Calculated properties

hawleyite (CdS) by hybrid DFT (HSE06) -> calculated minimum direct band gap 2.084 eV [experimental value: band gap = 2.4 eV (sphalerite)]
Ga3PAs2 (10-10) (No. 186), film thickness 6.8 Å by r2SCAN+D3(BJ) -> ionisation energy 5.24 eV
WC-type NbN (P-6m2), (11-20) surface, 8.9 Å film by DFT (PBE) -> vacuum work function 4.06 eV [experimental value: NbN (phase not stated): work function = 3.92 eV]
CdTeMoO6 (No. 113), nanosheet, 2 ML by HSE06@PBE -> EA 4.45 eV
LiAg2Cd (Fm-3m), (110) surface, 9.4 Å film by DFT (PBE) -> vacuum work function 3.97 eV
InGaN2 (P3m1), neutral In-on-Ga antisite, 36-atom cell, from the pure elements by PET-OMat-S+D3(BJ) (machine-learned potential) -> formation enthalpy 0.88 eV
ordered GaSe0.5S0.5 (No. 156), nanosheet, 3 ML by PBEsol+D3(BJ) (remark: doubtful) -> ionisation energy 5.11 eV
Sn2Si4C5Ge (No. 156) by DFT (PBE) -> lattice parameter a 3.380 Å, unit-cell parameter c 17.00 Å
SiGe2N4 (No. 11), V(Ge)⁰ center (site 2 of 2), vs. pure elements, 28 atoms/cell by DFT (PBEsol) -> formation enthalpy 9.58 eV
VSr2O4, slab model of the (001) surface, t ≈ 13 Å, outermost Sr atoms replaced with Ba by DFT (PBEsol) -> vacuum work function 1.14 eV
pyrochlore Sn2Bi2O7 by HSEsol -> calculated VBM–CBM gap 3.72 eV [experimental value: Sn2Bi2O7 (phase not stated): optical gap = 2.75 eV (Tauc plot, hydrothermal powder, UV-vis diffuse reflectance)]
W4BO (100) (No. 119), film thickness 6.5 Å by DFT (LDA) -> density of states within about 0.2 eV of the Fermi energy 0.464 states/eV per atom